Rhenium replacing silicon (Re_Si) in 4H-SiC (P63mc, No. 186) (4H polytype, charge +2, spin 1/2, on the quasi-cubic site of Si, about C1 symmetry, nucleus: C with 3 Si at 1.92 to 1.94 Å and 1 Re at 1.94 Å, 1.94 Å from the atom with the most spin) was studied in DD-PBE0 on HSE06 geometries, where its isotropic ¹³C hyperfine coupling a equals -12.8 MHz, its axial ¹³C hyperfine coupling b (A∥ = a + 2b) equals 3.64 MHz and its net spin on the atom (in its Voronoi cell) equals 0.030 electrons.